rhombohedral ordered In₀.₄Sc₀.₆N (No. 160) by MACE-MPA-0 (machine-learned potential) -> single-crystal elastic constant C44 34.48 GPa, isotropic Poisson ratio (VRH) 0.347, longitudinal sound velocity v_l (polycrystalline) 6.143 km/s, aggregate shear-wave velocity V_S 2.973 km/s, Debye characteristic temperature from elastic data 401.0 K
orthorhombic LaSc₂In₂N₅ (No. 44) by PET-OMat-S (machine-learned potential) -> E_form -0.88 eV per atom